Calculated properties

r²SCAN-D4//ωB97X-D3(BJ) run on the gas-phase dissociative ionization e⁻ + WF2 → WF⁺ + F + 2 e⁻ (remark: not checked against measurements; a ground state's spin is unsure) finished: thermochemical onset at 0 K = 14.12 eV
B2GP-PLYP-D3(BJ)//ωB97X-D3(BJ) run on the gas-phase dissociative electron attachment e⁻ + NiCl2(thf) → NiCl(thf)⁻ (as loosely held pieces) + Cl, thf: tetrahydrofuran (remark: not checked against measurements; a ground state's spin is unsure) finished: thermochemical onset at 0 K = 3.45 eV
B2GP-PLYP-D3(BJ)//ωB97X-D3(BJ) run on gas-phase dissociative ionization e⁻ + Ga(tBu)3 → Ga(tBu)2 + tBu⁺ + 2 e⁻ (remark: not checked against measurements) finished: thermochemical onset at 0 K = 9.28 eV
B2GP-PLYP-D3(BJ)//ωB97X-D3(BJ) run on process e⁻ + W(C6H6)(CO)3 → W(C6H6)(CO)2⁻ + CO (DEA, gas phase) (remark: not checked against measurements) finished: thermochemical onset at 0 K = 1.30 eV
r²SCAN-D4//ωB97X-D3(BJ) run on electron-impact cracking of PdF4 gas to PdF3⁺ + F + 2e⁻ (remark: not checked against measurements; a ground state's spin is unsure) finished: thermochemical onset at 0 K = 14.52 eV
ωB97M-V//ωB97X-D3(BJ) run on gas-phase ion-pair formation e⁻ + IrCp(CO)(N2) → IrCp(CO)⁻ + N2⁺ + e⁻ (remark: not checked against measurements) finished: thermochemical onset at 0 K = 15.70 eV
r²SCAN-D4//ωB97X-D3(BJ) run on F⁻ production by DEA to gas-phase CHFI with CHI as the neutral fragment (remark: not checked against measurements; a ground state's spin is unsure) finished: thermochemical onset at 0 K = 1.83 eV
CCSD(T)//ωB97X-D3(BJ) run on dissociative electron capture by gaseous CoClBr to give CoCl⁻ and atomic bromine (remark: not checked against measurements) finished: thermochemical onset at 0 K = 2.26 eV
PBE0-D3(BJ)//ωB97X-D3(BJ) run on gas-phase dissociative electron attachment e⁻ + SiEtCl3 → SiEtCl2 + Cl⁻ (remark: not checked against measurements) finished: thermochemical onset at 0 K = 1.17 eV
r²SCAN-D4//ωB97X-D3(BJ) run on gas-phase dissociative ionization e⁻ + TiCl(OEt) → Ti(OEt) + Cl⁺ + 2 e⁻ (remark: not checked against measurements; a ground state's spin is unsure) finished: thermochemical onset at 0 K = 18.33 eV
B2GP-PLYP-D3(BJ)//ωB97X-D3(BJ) run on gas-phase dissociative electron attachment e⁻ + Zr(OMe)4(NH3) → Zr(OMe)3(NH3) + OCH3⁻ (remark: not checked against measurements) finished: thermochemical onset at 0 K = 3.42 eV
ωB97M-V//ωB97X-D3(BJ) run on TiFCl2 + Cl⁺ + 2e⁻ channel in the electron ionization of gas-phase TiFCl3 (remark: not checked against measurements) finished: thermochemical onset at 0 K = 16.66 eV